Task: estimate the SevenNet-l3i5 (machine-learned potential) result for HfAu2 [I4/mmm, No. 139] (at p = 3 GPa).
Answer: lowest optical phonon at the zone centre (negative if imaginary) 89.07 cm⁻¹

Q: What does LDA+U give for V2O [P-3m1, No. 164] (lattice parameters set to Ti2O values)?
A: The density of states within about 0.2 eV of the Fermi level is 0.963 states/eV per atom and the mean Fermi velocity is 2.291 10⁵ m/s.

Q: What does PBEsol give for Fe3Ir8 [C2/m]?
A: The longitudinal speed of sound in a polycrystal is 5.308 km/s, the transverse speed of sound in a polycrystal is 3.094 km/s and the elastic Debye temperature is 431.3 K.

Q: What does r2SCAN give for Au4Si [I-42m, No. 121]?
A: The volume is 18.0 Å³ per atom.